Task: estimate the r2SCAN with HSE06 band edges result for a niobium-on-gallium antisite in gallium niobate (GaNbO4) [#12] (remark: further charges may be stable).
Answer: emission width at 300 K (hole capture at charge +1) 0.56 eV

Task: estimate the DFT (r2SCAN) result for P4PdSi4 [#1].
Answer: rms displacement at 298 K (P, a) 0.077 Å, rms displacement at 298 K (P, b) 0.075 Å and rms displacement at 298 K (P, c) 0.076 Å

Q: What does r2SCAN+rVV10 give for Ta5B6(010) deposited on YB4(001)?
A: The work of separation is 5.68 J/m² and the contact potential is -0.21 eV.

Q: What does DFT (r2SCAN) give for Ag2Ba3 [#148]?
A: The theoretical band gap is 0.00 eV.

Task: estimate the r2SCAN+rVV10 result for HgI2Na2S [#63].
Answer: quadrupole coupling size (Hg) 658 MHz and highest NQR line (Hg) 330 MHz

Task: estimate the r2SCAN+rVV10 result for AuBr3I4Rb8 [#166].
Answer: field gradient Vzz (Au) -1.78 ×10²¹ V/m², field gradient's asymmetry (Au) 0.00, quadrupole coupling size (Au) 23.6 MHz and highest NQR line (Au) 11.8 MHz

Q: What does r2SCAN+rVV10 give for Au2HfBr6 [C2/c]?
A: The field gradient Vzz (Au) is -30.4 ×10²¹ V/m², the field gradient's asymmetry (Au) is 0.26, the quadrupole coupling size (Au) is 402 MHz, the highest NQR line (Au) is 203 MHz and the field gradient's asymmetry (Hf) is 0.13.

Task: estimate the DFT (r2SCAN) result for La2IrPt [P-3m1].
Answer: quadrupole coupling size (Ir) 791 MHz, highest NQR line (Ir) 396 MHz, field gradient Vzz (Pt) -44.0 ×10²¹ V/m² and field gradient's asymmetry (Pt) 0.00

Task: estimate the DFT (r2SCAN) result for Ca2CdO6Os [#146].
Answer: field gradient Vzz (Os) 17.9 ×10²¹ V/m², field gradient's asymmetry (Os) 0.00, quadrupole coupling size (Os) 371 MHz and highest NQR line (Os) 186 MHz

Q: What does r2SCAN + spin-orbit coupling give for Mn2Te2S [R-3m]?
A: The orbital moments (spins along c, Mn) is 0.035 μB, the orbital moments (spins along c, Te) is 0.040 μB, the orbital moments (spins along c, S) is 0.003 μB, the orbital moments (spins along a, Mn) is 0.036 μB, the orbital moments (spins along a, Te) is 0.052 μB and the orbital moments (spins along a, S) is 0.001 μB.

Q: What does r2SCAN with HSE06 band edges give for a substitutional vanadium impurity at the molybdenum site in molybdenum(VI) oxide (MoO3) [#33] (in the growth limit that most favours this defect)?
A: The formation energy with Fermi level at valence band top (charge +3) is -2.66 eV, the formation energy with Fermi level at valence band top (charge +2) is -1.30 eV and the formation energy with Fermi level at valence band top (charge -1) is 2.98 eV.

Task: estimate the r2SCAN + spin-orbit coupling result for Bi2Ge3S6 [R3m] (remark: The undoped crystal's own electrons and holes change the coefficient by 10 μV/K or more up to 10²¹ per cm³ at 300 K, up to 10²¹ at 600 K and up to 10²¹ at 900 K, and the second set's often at heavier doping and lower temperature too. Those values, of which some even have their sign reversed, hang on the overlap, and on giving electrons and holes the same relaxation time. r2SCAN can close a real gap. HSE06 gives these bands no gap).
Answer: undoped Seebeck coefficient (c, 300 K) 14 μV/K, undoped Seebeck coefficient (c, 600 K) 26 μV/K and undoped Seebeck coefficient (c, 900 K) 40 μV/K

Q: What does DFT (r2SCAN) give for HfInPt2 [#194]?
A: The field gradient Vzz (Pt) is -16.5 ×10²¹ V/m² and the field gradient's asymmetry (Pt) is 0.00.

Q: What does DFT (r2SCAN) give for Cu2InAlSeS3 [P1]?
A: The hole polaron mass is 1.1 m_e.

Task: estimate the r2SCAN + spin-orbit coupling result for conduction electrons in beta-potassium ditelluride [#194] (remark: The undoped crystal's own electrons and holes change the coefficient by 10 μV/K or more up to 10¹⁸ per cm³ at 900 K, and the second set's often at heavier doping and lower temperature too. Those values hang on the gap, and on giving electrons and holes the same relaxation time. r2SCAN usually makes a gap too narrow. HSE06 gives these bands a gap of 1.19 eV).
Answer: highest power factor over relaxation time (with a coefficient of at least 100 microvolt per K, 600 K) 7.5 ×10¹⁰ W/(m K² s) and highest power factor over relaxation time (with a coefficient of at least 100 microvolt per K, 900 K) 20 ×10¹⁰ W/(m K² s)

Task: estimate the r2SCAN+rVV10 with HSE06 band edges result for Pnma PdGe(011) on R-3 CrGeTe3(0001) (remark: this method failed a lab check: a barrier's change between two metals on one substrate).
Answer: electron barrier 0.16 eV and hole barrier 0.39 eV